| Compound | Space group | System | Functional | Remark | Result |
|---|---|---|---|---|---|
| low-density non-crystalline InGaZnO<sub>4</sub> (mass density 5.24 g/cm³) | - | O atom (bonded to 2 In, 1 Ga and 1 Zn; 2.61 Å from the defect) at an O vacancy holding one H (charge -1; as H on metal; the missing O was bonded to 2 In and 2 Zn; nearest metals In at 1.7 Å, Zn at 1.8 Å, In at 2.1 Å, Zn at 2.3 Å and Ga at 3.4 Å) | DFT (r2SCAN) | such values missed their lab check; a learned potential made the glass; it may ionize in a larger cell; metals trap two of the electrons, and in HSE06 such forms are almost never as stable as charge +1 | ¹⁷O quadrupole coupling C_Q (eQV_zz/h) -3.17 MHz; η<sub>Q</sub> 0.41 |
| zinc telluride | F-43m | full 60° dislocation, Burgers vector 1/2⟨110⟩, line along ⟨110⟩, glide plane (111), core structure: glide set, with a 5/7 ring and a single period, dipole array with cores 21 Å apart | DFT (r2SCAN) | not checked against measurements; the cell has little or no gap, so it may not be converged | smallest bond angle in the zinc-core dislocation structure 92 deg; max. bond angle, Zn dislocation core 148 deg |
| amorphous Si3N4 with 4.3 NH2 and 4.3 NH per nm² | - | etch step (*N)2(*NH)SiF + HF(g) → (*N)2SiF2 + *NH2 (HF breaking the Si-N back bond (to *NH)), at the Si that starts bonded to F at 1.61, N at 1.70, N at 1.78 and N at 1.82 Å, whose 1.70 Å bond breaks, 1.16 nm² cell | HSE06-D3(BJ)//r2SCAN+rVV10 | not checked against measurements; one patch of a glass that a learned potential made; one site of one small amorphous model; the surface is metastable, as it has a lower form | initial-state adsorption energy E<sub>ad</sub> (negative for binding) -0.55 eV |
| the aqueous conversion of [Bi(C3H4N2)(H2O)7]³⁺ (dodecahedral, singlet, ligand bound by 1 ring N, protonated at ring N) to [Bi(C3H4N2)(H2O)6]³⁺ (pentagonal bipyramidal, singlet, ligand bound by 1 ring N, protonated at ring N) | - | balanced by liquid water; ligand, in any protonation state: pyrazole | LC-ωPBE-D3(BJ)/SMD//B3LYP-D4 with no outer waters | not checked against measurements | standard Gibbs free energy change at 25 °C 7.3 kJ/mol |
| bare (111) face of copper | - | reaction Ru(tmm)(CO)3 → Ru(tmm)(CO)2* + CO* (Ru(tmm)(CO)3 = tricarbonyl(trimethylenemethane)ruthenium) at a full inhibitor layer of CF3COOH (bound by CF3COOH → C2O2F3* + ½ H2; 6.1 per nm²), less one molecule per cell,, surface cell area 1.48 nm², p = 10 Pa | transition-state theory on r2SCAN+rVV10 | not checked against measurements; a surface atom is drawn up, over an unknown barrier; an unconfirmed saddle; the inhibitors move aside, over an unknown barrier; with estimated vibrations | log₁₀ of the Arrhenius prefactor for the surface reaction starting from the adsorbed state, in s⁻¹, at 250 °C 13.0; log10 of the first-order rate constant for reaction of the adsorbed species, in s⁻¹, at 250 °C -7.9 |
| wurtzite-structure AlN with 4.17% of its cation sites occupied by In | - | no applied stress, one SQS realization with cell contents Al<sub>46</sub>In<sub>2</sub>N<sub>48</sub> | DFT-PBEsol | not checked against measurements | a 3.129 Å; cell parameter c 5.017 Å |
| bare (110) face of molybdenum | - | Mo(CO)6 adsorbed on a full inhibitor layer of benzotriazole (bound by benzotriazole → C6H5N3*; 2.0 per nm²), 1.54 nm² periodic slab model | rev-vdW-DF2//r2SCAN+rVV10 | not checked against measurements | ΔE<sub>ads</sub> for the molecularly adsorbed state (negative = stable) -0.50 eV |
| the reaction CH2CO* → CH2C* + O* on Rh(211) | - | - | optB88-vdW//rev-vdW-DF2 | not checked against measurements | reaction energy with each species adsorbed separately -0.22 eV |
| reaction TiCpCl3* + Al* → TiCpCl2* + AlCl* on Al-terminated Al3Ti(110) | - | - | rev-vdW-DF2 | this method missed its lab check; a lower path, on which other bonds change too, may exist; a lower minimum lies just before the saddle | reaction barrier referenced to the separately adsorbed reactants 0.42 eV |
| SiHCl<sub>2</sub>* dissociation to SiHCl* + Cl* at the (0001) surface of ruthenium | - | - | r2SCAN+rVV10//rev-vdW-DF2 | not checked against measurements | reaction energy with each species adsorbed separately -0.69 eV |
| wurtzite-structure Zn<sub>0.67</sub>Mg<sub>0.33</sub>O with 4.17% of its cation sites occupied by Sr | - | no applied stress, one SQS realization with cell contents Zn<sub>30</sub>Mg<sub>16</sub>Sr<sub>2</sub>O<sub>48</sub> | hybrid DFT (HSE06) | this method missed its lab check | calculated energy band gap (counting any defect levels) 3.34 eV |
| dissociation of adsorbed (CH<sub>3</sub>)<sub>3</sub>CN into CH<sub>3</sub>C(CH<sub>2</sub>)(CH<sub>3</sub>)N* and H* on Si-terminated Mo<sub>3</sub>Si(110) | - | - | r2SCAN+rVV10//rev-vdW-DF2 | not checked against measurements | reaction energy with each species adsorbed separately 0.25 eV |
| gaseous AsMe2(SMe)⁺ | - | doublet, cation of: (methanethiolato)dimethylarsine | ωB97X-D3(BJ) | - | distance from the arsenic centre to a ligand carbon atom 1.926 Å; interatomic distance d(As-S) 2.139 Å; bond angle ∠(C–As–C) 110 deg; smallest angle between As–C and As–S bonds at the same As atom 105 deg; ∠(C–As–S)_max 111 deg |
| bixbyite indium sesquioxide | Ia-3 | zirconium-on-indium substitution, C2 site of the In sublattice, net charge +1, 1x10^20 defects per cm^3, ignoring scattering by free electrons and holes | PBEsol (partly with r2SCAN force constants) + T-matrix and Boltzmann transport | the same calculation in r2SCAN missed its lab check on dopants that give free carriers; the defect's scattering is probably a little low | relative lowering of the 300 K lattice thermal conductivity 2.5 %; defect contribution to the thermal resistivity at 300 K 2.0 m K/kW |
| 4H-carborundum | - | iron-on-silicon substitution, 4H polytype, charge -1, spin 5/2, on the hexagonal site of Si, about C3v symmetry, nucleus: Si with 4 C at 1.84 to 1.90 Å, 3.08 Å from the atom with the most spin, mean of 6 alike | DD-PBE0 on HSE06 geometries | - | atomic spin population (Voronoi partitioning) 0.024 electrons |
| MoF<sub>6</sub> on the 2×1 reconstructed Ge(100) surface terminated by one Cl per dimer atom | - | adsorbed as the whole molecule, 0.78 per square nanometre | HSE06-D3//r2SCAN+rVV10 | not checked against measurements; the gap nearly closes, so it's sensitive to the cell and method | E<sub>slab</sub>+ads − E<sub>slab</sub> − E<sub>ads</sub>,free -0.29 eV |
| the second transition state in the aqueous cleavage of the Si-N bond of Si(OH)3-N(CH3)2 (a cluster model of SiCN) by water (helped by H3PO4) | - | 3 further explicit waters, etchant at 1 mol/L, associative path; at this point: H transfer | B3LYP-D4/C-PCM | - | length of the Si–N bond to the leaving group 2.040 Å; imag. freq. (abs. value) 604 cm^-1 |
| rutile TiO2 with 1 Sr for Ti and 2 F for O in 16 formula units | - | lowest arrangement found, stress-free, space group P1, the ideal rutile cell's axes a ≤ b, single domain at 0 K and fixed strain | r2SCAN+rVV10 with PBEsol's Born charges and ε∞ | this method missed its lab check; the rutile cell can't hold a distortion that may lower it; undoped rutile TiO2 comes out much too soft | ⟨ε<sub>s</sub>⟩ 342; static dielectric constant along a 388; b-axis static dielectric constant 408; ε<sub>c</sub>(0) 230 |
| SrZrO<sub>3</sub> crystallized in a perovskite lattice | - | coherently strained (111) film, biaxial ε<sub>∥</sub> = -2%, P21/c symmetry | r2SCAN+rVV10 | not checked against measurements | Zr-site ECoN 6; largest deviation of Zr from its ideal lattice site 0.00 Å; largest deviation of O from its ideal lattice site 0.47 Å |
| reaction Al(N(CH3)2)3* → Al(N(CH3)2)2* + N(CH3)2* on Al-terminated RuAl(100) | - | - | harmonic transition-state theory on rev-vdW-DF2 | this method missed its lab check on barriers | base-10 logarithm of the forward reaction rate constant in s⁻¹ at 200 °C 5.1; base-10 logarithm of the forward reaction rate constant in s⁻¹ at 300 °C 6.5; base-10 logarithm of the forward reaction rate constant in s⁻¹ at 400 °C 7.5; log10 of the reverse reaction rate per site in s⁻¹ at unit coverages and 300 °C 9.0; log10 of the probability of reaction per surface impingement from the gas at 300 °C 0.0 |
| wurtzite GaN with 8.33% Li and 16.7% Hf on the cation sublattice | - | no applied stress, one SQS realization with cell contents Ga<sub>36</sub>Hf<sub>8</sub>Li<sub>4</sub>N<sub>48</sub> | r2SCAN+rVV10 | not checked against measurements | static k value perpendicular to the c-axis at fixed strain 10.40; c-axis static dielectric constant, strain-clamped 12.32 |
| N-site O impurity paired with one Al vacancy at the (10-10) wall between 180° domains in wurtzite AlN | - | zigzag 180° wall of IDB* type, supercell charge -2, defect coordinates (0.333, 0.667, 0), (-0.333, 0.333, 0) in the cell of the non-polar parent, A = 93 Å² per defect | PBEsol on r2SCAN+rVV10 geometries | not checked against measurements; uncorrected for its images' field, which can attract the wall | E<sub>bind</sub> (defect–wall, positive when attractive) 0.624 eV; magnitude of the energy change of the defect from one domain to the other 0.000 eV |
| hafnon (hafnium orthosilicate) | - | boron at an interstitial site | DFT (r2SCAN) | - | shortest B–O separation, defect charge +3 1.48 Å; shortest B–O separation, defect charge +1 1.40 Å; shortest B–O separation, defect charge -1 1.35 Å; shortest B–O separation, defect charge -2 1.44 Å; shortest B–O separation, defect charge -3 1.47 Å |
| elemental silicon | - | substitutional nitrogen atom adjacent to oxygen at an interstitial site, charge -1, C1 symmetry, local vibrational mode: the 3rd highest of 4 | DFT (r2SCAN) | - | harmonic ¹⁴N → ¹⁵N isotope shift for the defect N atom -17.7 cm^-1 |